First-principles data

We ran SevenNet-0 (machine-learned potential) on ZrTi$_{3}$N$_{4}$(100) (I4/mmm, no. 139) (4.3 Å thick layer) and found that its surface energy is 1.34 J/m². When the (001) surface of Sr2Sn (Pnma) (10.0 Å film) is calculated with HSEsol, the ionization potential is 2.71 eV. When a silicon-for-aluminum substitution (SiAl) in In$_{2}$GaAlAs$_{4}$ (R3m, no. 160) (1 out of 4) is calculated with r2SCAN, the calculated widest gap near the Fermi level is 0.203 eV and the calculated gap between filled and empty levels is 0.000 eV. When a neutral Ni vacancy (site 3 of 5) in CrNi14Ga (P4/mmm) (32-atom cell, from the pure elements) is calculated with r2SCAN, the defect formation energy is 1.66 eV.